compound	symmetry	functional	reflectance at 450 nm [%]	reflectance at 550 nm [%]	reflectance at 633 nm [%]	reflectance at 650 nm [%]
Au3Mg4Pd2	C2/m	r2SCAN meta-GGA	51	70	81	82
Zr3Rh2PdZn2Al	Amm2	r2SCAN meta-GGA	51	57	56	56
Ga2OY4	I4/mmm	r2SCAN meta-GGA	42	47	48	48
GaGe2PtSr	I-4m2	r2SCAN meta-GGA	53	54	56	56
Ti2NiAl3	P63/mmc	r2SCAN meta-GGA	49	54	56	57
AuPtZn6	R-3m	r2SCAN meta-GGA	61	66	66	67
PdAgAuIn	F-43m	r2SCAN meta-GGA	31	55	89	91
Au4Cu8In	Pmm2	r2SCAN meta-GGA	60	67	70	70